First-principles data

Crystal; Symmetry; System; Theory; εzz (z normal to the (110) plane) [%]
Li3PS4; I-42m; -0.75% (110) biaxial strain; DFT-PBE; 0.769